Q: What does r²SCAN-D4/SMD//B3LYP-D4 give for the aqueous oxidation of the Si-H bond of Si(GeH3)3-H (a cluster model of SiGe) by peracetic acid with HF (3 further explicit waters, etchant at 1 mol/L, its parts already together, one-step oxidation) (remark: this method missed its lab check; the change with temperature is unreliable; another saddle is lower in this method)?
A: The log10 of the per-bond transition state theory rate in s⁻¹ at 80 °C with 1 M preformed etchant complex is -1.6.